DFT results

Q: What does HSE06@PBE give for a sheet of Sb2SeTe2 (-1% uniaxial strain along a shortest lattice vector) (remark: doubtful)?
A: The electron affinity is 4.31 eV.